Calculated properties

r2SCAN+rVV10 gives the reaction C3H4F3S* → C3H3F3 + SH* at a full inhibitor layer of CF3C2H4SH (bound by CF3C2H4SH → C3H4SF3* + ½ H2; 5.7 per nm²) on bare Ru(0001) surface (surface cell area 1.57 nm²) a H-S distance of the bond formed in the reaction, in the product geometry of 1.37 Å.